Within TM, VCr$_5$W$_2$ (C2) (remark: doubtful: it includes the strain energy of another functional's geometry) is found to have an energy of mixing from V3W and Cr3W in the Immm structure of -37.17 meV/atom.